Calculated properties

PBE0-D3(BJ)/SMD//B3LYP-D4 run on oxidation of the Si-Sn bond in the SiGeSn cluster model SiH3-SnH3 by aqueous peracetic acid, 3 further explicit waters, etchant at 1 mol/L, multistep oxidation (remark: this method missed its lab check; the change with temperature is unreliable) finished: log10 of the Eyring rate per bond in s⁻¹ (80 °C, 1 mol/L of etchant) = -2.5
r2SCAN-D4/SMD//B3LYP-D4 run on the aqueous cleavage of the Ta-N bond of TaO(OH)2-NHTaO(OH)2 (a cluster model of the oxidised surface of a nitride of Ta) by F⁻, 3 further explicit waters, etchant at 1 mol/L, a path on which the metal first binds the new group (remark: this method missed its lab check; includes the metal's uptake of water; the metal may hold too few waters; forms with a further bridge, which can be much lower, were left out) finished: Gibbs energy of the reactant complex relative to the separated reactants (25 °C) = -94.8 kJ/mol, Gibbs energy of the first transition state relative to the separated reactants (Ta-F forms, 25 °C) = -82.7 kJ/mol, Gibbs energy of the intermediate relative to the separated reactants (with the bond whole and a new group other than water on the metal, 25 °C) = -148.0 kJ/mol, Gibbs energy of the second transition state relative to the separated reactants (Ta-N breaks, 25 °C) = -112.4 kJ/mol, Gibbs energy of the product complex relative to the separated reactants (25 °C) = -189.2 kJ/mol
RPBE run on Si₂Ge≡Ge• centre near the SiO2/relaxed Si0.5Ge0.5(001) interface, 0.5 Å into the Si0.5Ge0.5 from interface 2, total charge 0, reaction: Ge-H + HF → Ge-F + H2 (remark: one path at one site in one model; the products have a lower arrangement; not checked against measurements) finished: reverse barrier = 0.90 eV, reaction energy (final less initial state) = 0.34 eV
DFT-r2SCAN run on amorphous In-Zn oxide (In:Zn = 2:1), In atom (bonded to 6 O; 4.00 Å from the defect) at an O vacancy (charge +2; the missing O was bonded to 3 In and 1 Zn; nearest metals Zn at 2.0 Å, In at 2.4 Å, In at 2.5 Å, In at 2.6 Å and In at 3.3 Å) (remark: such values missed their lab check, which had only other elements; a learned potential made the glass; the sign means little, as η is near 1) finished: quadrupole coupling C_Q of ¹¹⁵In = -254 MHz, field-gradient asymmetry η = 0.90
r2SCAN+rVV10//rev-vdW-DF2 run on formation of 2 NH2* from N2H4* on Mo(110) at a precoverage of 4.5 N(CH3)2 nm⁻², 1.12 nm² cell (remark: the same calculation in rev-vdW-DF2 missed its lab check on clean surfaces' barriers; the barrier may be too high, as the path starts above the reactants' lowest state; the layer rearranges into a higher form than its reference, and a lower one may exist; any barrier to entering the layer is left out) finished: energy of the transition state relative to the gas-phase reactant = 0.13 eV
DFT-HSE06 run on V_O near the interfaces of a HfO2/SiO2 bilayer on Si(110), 0.2 Å into the amorphous SiO2 from interface 1, the upper (110) face of Si against SiO2, at a site bonded to 2 Si (remark: one site in one model; one charge is only metastable; this method missed its lab check) finished: transition level above valence band of Si (+1/0) = -2.45 eV, transition level below conduction band of Si (+1/0) = 3.57 eV, transition level above valence band of amorphous SiO2 (+1/0) = 1.10 eV, transition level below conduction band of amorphous SiO2 (+1/0) = 6.38 eV, transition level above valence band of amorphous HfO2 (+1/0) = 0.41 eV, transition level below conduction band of amorphous HfO2 (+1/0) = 5.15 eV
r2SCAN+rVV10 run on bare (-111) surface of monoclinic ZrO2, reaction Sn(NMe2)4 → Sn(NMe2)3* + NMe2* (dissociative adsorption), 1.33 nm² cell finished: change in the cell's outward dipole (with the products adsorbed, from the surface before the step) = 0.55 e Å
optB88-vdW//rev-vdW-DF2 run on Rh(hfac)(CO)2 adsorbed on Rh(111) precovered with 2.5 CH3 per nm², 1.57 nm² cell, hfac: hexafluoroacetylacetonate (remark: the same calculation in rev-vdW-DF2 missed its lab check on clean surfaces; the search may have missed a lower arrangement of the layer) finished: adsorption energy (negative if bound) = -3.66 eV, change in adsorption energy from the clean surface (positive if weaker) = -0.25 eV
r2SCAN on r2SCAN+rVV10 geometries run on OH-terminated α-cristobalite SiO2(101) bearing 4.9 single Si–OH groups per square nanometer, surface O atom (bonded to Si, and to Ta of the adsorbate; level with the adsorbate-free surface's top heavy atom) beside the adsorbed product of the step O-Ta(NMe2)4* + H → O-Ta(NMe2)3* + HNMe2 (earlier: Ta(NMe2)5 binds at O-H and loses NMe2 as HNMe2), coverage 0.61 per nm² (remark: the product may have lower forms) finished: Bader charge of O (ground state) = -1.46 e, Bader charge of O (with the core hole, counting its charge) = -0.84 e
binary-encounter-Bethe (BEB) theory on G0W0 levels//ωB97X-D3(BJ) run on gaseous Al(OEt)2, name: diethoxoaluminium (remark: this method missed its lab check) finished: peak total electron-impact ionization cross section = 18.4 Å²
DFT-r2SCAN run on amorphous indium gallium zinc oxide with an atomic ratio of In:Ga:Zn = 10:1:1, In atom (with a share of the trapped electrons; neighbours O at 2.16, 2.18 and 2.19 Å; nearest metal In at 3.20 Å; 1.82 Å from the defect) at an O vacancy (charge 0; the missing O was bonded to 4 In; nearest metals In at 1.8 Å, In at 2.0 Å, In at 2.4 Å, In at 2.7 Å and In at 3.9 Å) (remark: such values missed their lab check, which had only other elements; a learned potential made the glass) finished: quadrupole coupling C_Q of ¹¹⁵In = -308 MHz, field-gradient asymmetry η = 0.50
r2SCAN ΔSCF run on monoclinic HfO2 (P21/c), Tc on Hf's site, charge +3, atom: O with 1 Tc at 1.80 Å and 2 Hf at 2.27 to 2.32 Å, 1.8 Å from the defect (remark: such values missed their lab check) finished: initial-state part of the O 1s shift (relative to the same site in the perfect crystal) = 2.94 eV